Co₂NiFeGe₈ [Immm]; SevenNet-l3i5 (machine-learned potential) (remark: doubtful: it relaxed to a cell whose proportions differ from the given one's by over 8%); average volume per atom: 17.0 Å³ per atom
Ta₂WV₂ [R-3m]; SevenNet-l3i5 (machine-learned potential); average volume per atom: 15.8 Å³ per atom